{"compound": "InAgKBr6", "space_group": "P312", "method": "HSE", "calculated band gap [eV]": 0.29}
{"compound": "Cu3PS4", "space_group": "Pmn21", "system": "at the r2SCAN geometry", "method": "G₀W₀@r2SCAN", "calculated band gap [eV]": 2.23}
{"compound": "Th2Se5", "space_group": "Pbcn", "system": "at the r2SCAN geometry", "method": "G₀W₀@HSE06", "calculated band gap [eV]": 1.59}
{"compound": "MnSrAsO6", "space_group": "P312", "method": "HSE", "calculated band gap [eV]": 0.22}
{"compound": "IrSb3", "space_group": "Im-3", "method": "GW (G₀W₀@r2SCAN)", "calculated band gap [eV]": 0.51}
{"compound": "CsCoPuCl6", "space_group": "P21", "method": "HSE", "calculated band gap [eV]": 3.57}
{"compound": "ordered CuIn0.5Al0.5Se0.5S1.5", "space_group": "P1", "method": "GW (G₀W₀@r2SCAN)", "calculated band gap [eV]": 1.87}
{"compound": "AlLu3O6", "space_group": "R-3", "method": "GW (G₀W₀@r2SCAN)", "calculated band gap [eV]": 6.88}